Pd3Pt5Se8 (Pmmm) by Boltzmann equation in r²SCAN (remark: without scattering by electrons) -> r2SCAN Boltzmann-transport lattice thermal conductivity anisotropy (highest/lowest direction) at 300 K 1.53, lattice contribution to the thermal conductivity along the least conducting axis at 300 K, calculated by solving the BTE with the r²SCAN functional 16.08 W/mK, average lattice thermal conductivity at 300 K from the Boltzmann transport equation with r2SCAN 19.88 W/mK, direction-averaged κ$_{L}$ (r2SCAN, 300 K, 50 nm grains) 7.4 W/mK
triclinic Ca$_{3}$SiO$_{4}$Br$_{2}$ (No. 2) by r²SCAN+rVV10 -> highest AO figure of merit for longitudinal acoustic waves 2.79 10⁻¹⁵ s³/kg, max. Brillouin FOM (n⁷p²/ρv) 112 10⁻⁹ m² s/kg, pressure dependence of the mean index of refraction d⟨n⟩/dP 7.20 10⁻³ per GPa, largest stress-optical coefficient 3.91 per TPa
monoclinic LiAlGe$_{5}$ (No. 5) by r²SCAN+rVV10 -> ρ$_{calc}$ 4.29 g cm⁻³, formation energy with respect to competing phases 100 meV atom⁻¹, E$_{coh}$ per atom 3.72 eV per atom
triclinic Sm$_{2}$Zr$_{3}$O$_{9}$ (No. 2) by r2SCAN -> atomic volume 12.9 Å^3/atom
NaLiCu2O4 (P2/m) by r²SCAN+U -> atomic volume 10.3 Å^3/atom
trigonal NaSbSe$_{2}$ (No. 151), carriers: both by HSE06 -> minimum direct CB1–CB2 splitting near the CBM (HSE06, up to 5 eV) 0.03 eV, HSE06 hole effective mass along the lightest direction 1.02 mₑ, maximum effective mass of holes over all directions with the HSE06 hybrid functional 2.21 mₑ, assured valence-band density of states effective mass at the HSE06 level 2.45 mₑ, hole Fermi surface complexity factor (HSE06) 3.2, assured HSE06 complexity factor for holes 1.5
Zr3B4C (R-3m) by PBEsol -> net spin moment 0.00 μB/atom
rhombohedral TeSe$_{2}$ (No. 166) by r²SCAN+rVV10 -> ρ$_{calc}$ 5.64 g cm⁻³, E$_{coh}$ per atom 2.63 eV per atom
tetragonal Zn$_{3}$BeS$_{4}$ (No. 121), temperature: 300 by r2SCAN -> phonon thermal conductivity κ$_{ph}$ in the direction where it is highest, from the Boltzmann equation with r2SCAN at 300 K 19.74 W/mK, direction-averaged phonon thermal conductivity of the isotopically pure crystal at 300 K from the Boltzmann transport equation with r2SCAN 20.14 W/mK, r2SCAN BTE 4ph share of heat-carrying phonon scattering at T = 300 K 9.2 %, thermal-conductivity-weighted median phonon mean free path at 300 K from r2SCAN BTE calculations 242.7 nm, r2SCAN phonon thermal conductivity in the a direction at 300 K from Boltzmann transport theory 18.53 W/mK, κ$_{ph}$(300 K) parallel to b from the Peierls–Boltzmann equation at the r²SCAN level 18.53 W/mK
cubic Li$_{5}$Cu$_{12}$Al$_{12}$ (No. 217) by r2SCAN -> transport spin polarization (negative if minority spins dominate) 0.00 %, smallest principal plasma frequency 3.42 eV, maximum plasma frequency over all directions 3.42 eV, bulk resistivity times mean free path, ρ$_{0λ}$ 19.4 10⁻¹⁶ Ω m², resistivity times electron mean free path along the axis where the product is smallest 19.4 10⁻¹⁶ Ω m², (ρλ)_max (worst axis) 19.4 10⁻¹⁶ Ω m²
CsKSn2Sb2 (P3m1), temperature: 300, bands: hse06, carriers: electrons, doping: 19 by AMSET without the carriers' screening of phonons (r²SCAN's bands fitted to HSE06's, with spin-orbit coupling) -> thermoelectric power from AMSET for 10¹⁹ electrons/cm³ at 300 K -111 uV/K, peak n-type thermoelectric power factor S²σ at 300 K from AMSET 17.1 μW/(cm K²), (S²σ)_max along the best-performing axis (n-type, T = 300 K, AMSET) 21.9 μW/(cm K²), AMSET peak σS² along the most favourable axis divided by σS² along the least favourable axis at equal n-type doping and 300 K 2.5, zT_max (n-type, 300 K, assumed κ$_{lat}$) 0.22
monoclinic Na$_{2}$MgSc$_{4}$Si$_{8}$O$_{24}$ (No. 12) by HSE06 -> calculated direct band gap 6.58 eV